1. rhombohedral SrCaS2O8 [R-3], -1.6% axial strain in the [0001] direction: MVS effective mass of electrons 0.49 m0
2. In2AlGaSe6 [R3m], +1.5% uniaxial strain along [11-20], other dimensions held: r2SCAN+D3(BJ) effective mass of electrons 0.16 m0
3. C3H5N9 [P-1]: DFT (LDA) effective mass of electrons 2.39 m0
4. monoclinic CH6N4O4 [P21/c]: PBEsol+D3 (remark: doubtful) effective mass of electrons 4.93 m0
5. r-boron nitride [R3m], at a pressure of 6 GPa: rVV10 effective mass of electrons 0.47 m0
6. In3Ga2AlP6 [Pm], +2.25% shear strain between [010] and [100]: DFT-r2SCAN effective mass of electrons 0.13 m0
7. ScAlN2 [C2/m]: DFT-r2SCAN effective mass of electrons 0.38 m0
8. CsNaMnH6 [F-43m]: N12-SX effective mass of electrons 2.67 m0
9. Pb3SnMgTe5 [R3m], -3% uniaxial strain along [11-20]: vdW-DF2 effective mass of electrons 0.22 m0
10. Mg2Zn3S2Se3 [Imm2], +2% biaxial strain in the (010) plane: vdW-DF2 effective mass of electrons 0.16 m0
11. hexagonal neon [P63/mmc]: HSE06+D3 effective mass of electrons 0.76 m0; vs experiment: Ne (solid, Fm-3m): electron mass 0.5 m_e (from Wannier series of CH3I impurity, impurity exciton spectra)
12. triclinic C10H18Br2N4Se2Sn [P-1]: GAM (remark: doubtful) effective mass of electrons 2.71 m0
13. monoclinic C6Cl4O2 [P21/c], (001)-plane biaxial strain: +1.5%: r2SCAN+D3(BJ) (remark: doubtful) effective mass of electrons 3.98 m0
14. trigonal lanthanum lutetium oxide [P3m1], (11-20)-plane biaxial strain: +1.6%: DFT-r2SCAN (remark: doubtful) effective mass of electrons 1.56 m0
15. corundum-type Mg4Ta2O9: DFT-PBEsol effective mass of electrons 1.11 m0
16. Cu2GeSSe2 [Cmc21]: AM05 (remark: doubtful: the gap is so narrow that the bands may be inverted) effective mass of electrons 0.06 m0
17. γ-selenium dioxide [Pmc21], (001)-plane biaxial strain: -2%: rev-vdW-DF2 (remark: doubtful) effective mass of electrons 1.08 m0
18. rhombohedral BaSrScNbO6 [R3]: DFT-r2SCAN (remark: doubtful) effective mass of electrons 0.71 m0
19. K2AgCuTe2 [P-6m2]: mBEEF effective mass of electrons 0.11 m0
20. orthorhombic indium tantalate [Cmcm], (001)-plane biaxial strain: -2.4%: AM05 effective mass of electrons 0.60 m0
21. tetragonal Zn5In2S8 [I-4m2], +1.6% [110] uniaxial strain, lateral dimensions fixed: DFT-r2SCAN effective mass of electrons 0.20 m0
22. monoclinic PbGe2Br6 [C2/m]: DFT (LDA) effective mass of electrons 0.36 m0
23. hexagonal SrHOF [P63mc]: mBEEF effective mass of electrons 0.54 m0
24. cubic Cs2NaCoC6N6 [Fm-3m], (001)-plane biaxial strain: +3.6%: GLLB-SC (remark: doubtful) effective mass of electrons 7.76 m0
25. double perovskite Ca2LaNbO6: DFT-PBEsol effective mass of electrons 1.12 m0
26. triclinic C10H6S2 [P-1], at a pressure of 1.5 GPa: r2SCAN+D3(BJ) effective mass of electrons 1.27 m0
27. Ca2BiNbO6 [C2/m], -2% uniaxial strain along [010]: DFT-HSE06 effective mass of electrons 0.48 m0
28. orthorhombic SeO2Cl2 [Fdd2], at a pressure of 2 GPa: GLLB-SC effective mass of electrons 0.75 m0
29. B2S2O9 [C2], +1.5% biaxial strain in the (001) plane, other dimensions held: HSE06+D3 effective mass of electrons 0.60 m0
30. hexagonal SrHOCl [P63mc], (11-20)-plane biaxial strain: +0.75%: DFT-r2SCAN effective mass of electrons 0.42 m0
31. monoclinic C18H10Cl2P2 [P21/c]: r2SCAN+D3(BJ) effective mass of electrons 2.88 m0
32. orthorhombic BaPbZr2O6 [Amm2], in the BaPbTi2O6 lattice: DFT-r2SCAN (remark: doubtful) effective mass of electrons 0.62 m0